Simulation summary

## Ni3Pt2Ag in Cm, on the lattice of Ru3Pt2Ag
DFT (PBEsol) results
net magnetic moment: 0.44 μB/atom

## Co4In2NiRu in R-3m
r2SCAN meta-GGA results
net magnetic moment: 1.01 μB/atom

## Co3RhRu2 in Pmm2
SCAN results
net magnetic moment: 1.14 μB/atom

## AlCr in Fd-3m, +3% biaxial strain in (110), no Poisson relaxation
DFT-LDA results
net magnetic moment: 0.00 μB/atom

## CoPt12Re3 in P4/mmm
r2SCAN meta-GGA results
net magnetic moment: 0.49 μB/atom

## Fe2Ni3Pd3 in Pm
DFT (PBEsol) results
net magnetic moment: 1.05 μB/atom

## Cr3Mn2Mo2Ru in Pmmm, external pressure of 9 GPa
BEEF-vdW results
remark: doubtful
net magnetic moment: 0.36 μB/atom

## Co3Ni4 in R3, [1-100]–[0001] shear strain: +4.5%
DFT (PBEsol) results
net magnetic moment: 1.04 μB/atom

## Ag4NiPt5 in P4/mmm
BEEF-vdW results
net magnetic moment: 0.14 μB/atom

## Gd3O3Sb in C2/m, external pressure of 20 GPa
HSE06 hybrid DFT results
remark: not the ground state
net magnetic moment: 3.00 μB/atom

## NbRe2Se2Te4 in P3m1
r2SCAN meta-GGA results
net magnetic moment: 0.27 μB/atom

## Co2NNiPt in P4/mmm, external pressure of 10 GPa
DFT (PBEsol) results
net magnetic moment: 0.74 μB/atom